DFT results

HISS+SOC predicts that AgGe2LaMg [#22] has a density of states within about 0.4 eV of the Fermi level of 0.349 states/eV per atom.
DFT-HSE06 predicts that MoTa3W2 [#65] has a density of states within about 0.4 eV of the Fermi level of 0.553 states/eV per atom, a shear modulus (Hill average) of 73.53 GPa, a Young's modulus (Hill average) of 201.3 GPa, a highest zone-centre vibration of the computed cell of 237.9 cm⁻¹, an energy of mixing from W5Mo and Ta5Mo in the Cmmm structure of -123.9 meV/atom and a Poisson's ratio (Hill average) of 0.369.
AM05 gives AuIrMnPt [#47] a density of states within about 0.4 eV of the Fermi level of 0.913 states/eV per atom and a largest spin moment on one atom of 3.609 μB.
r²SCAN+rVV10 gives Cr2S6Ta [#12] a density of states within about 0.4 eV of the Fermi level of 0.419 states/eV per atom, a spin polarisation near the Fermi level of 69.16 %, a highest zone-centre vibration of the computed cell of 373.1 cm⁻¹ and a largest spin moment on one atom of 2.689 μB.